crystal & symmetry & case & method & remark & result \\
\hline
MgBeTe2 & I-42d & (102) surface & DFT-r2SCAN & - & E_vac − E_VBM 5.76 eV \\
MgInF5 & P-1 & - & DFT-r2SCAN & - & mass density 4.01 g/cm³; cohesion energy 4.40 eV per atom \\
triclinic Fe₂CoB₃ (021) & P-1, #2 & - & DFT-r2SCAN & - & surface energy γ 2.08 J/m^2 \\
Cs2Ge2O3 & I213 & - & DFT-HSE06 & - & E_f -1.42 eV per atom \\
monoclinic Zn₃W₂TeO₁₂ & P2/c, #13 & - & DFT-HSE06 & - & mass density 7.34 g/cm³; decomposition energy (negative if stable) 13 meV atom⁻¹ \\
cubic Ti₃Ni₁₂Al & Im-3m, #229 & - & DFT-r2SCAN & - & E_f -0.46 eV per atom \\
chalcopyrite CdSiSb₂ & - & - & a fit to the RPA's screening (on r2SCAN's bands) & - & inverse range of the dielectric screening 1.14 Å⁻¹ \\
Mg7Ga8SnSe12S8 & Pc & - & HSE06+D3 & - & calculated bandgap 0.74 eV \\
orthorhombic ScTcN₂ (103) & Pnma, #62 & - & DFT-r2SCAN & on (103), next to Tc & r2SCAN E_act for CH₄_ads dissociation 0.18 eV; energy of the CH₄ dissociation transition state with the r2SCAN functional -0.01 eV; r2SCAN dissociative adsorption energy of CH₄ (adjacent fragments) -0.83 eV \\
α-distrontium divanadate (100) & P-1, #2 & - & DFT-r2SCAN & - & surface energy γ 0.50 J/m^2 \\
orthorhombic Zn₃BeS₄ (010) & Pmn2₁, #31 & - & r2SCAN+rVV10 & - & E_vac − E_VBM 6.30 eV \\
BiScO3 & Pnma & - & DFT-HSE06 & - & calculated smallest direct band-gap energy E_g,dir 3.82 eV; calculated band gap with SOC 3.48 eV \\